First-principles data

A (010)-oriented surface of tin sulfide (Sn5S6) (C2/m) (11.2 Å thin film) was studied in HISS, where its calculated lowest direct band-gap energy E_dir equals 1.267 eV.
A (100)-oriented surface of potassium thallium bromide (K2TlBr3) (Immm) (9.3 Å thin film) was studied in r2SCAN meta-GGA, where its calculated lowest direct band-gap energy E_dir equals 3.956 eV.
Within HISS, the (100) surface of Al6PAs5 (C2) (17.9 Å film) is found to have a calculated lowest direct band-gap energy E_dir of 1.936 eV.
Within r2SCAN meta-GGA, the (101) surface of TlSe-type KInS2 (I4/mcm) (12.6 Å film) is found to have a calculated lowest direct band-gap energy E_dir of 2.673 eV.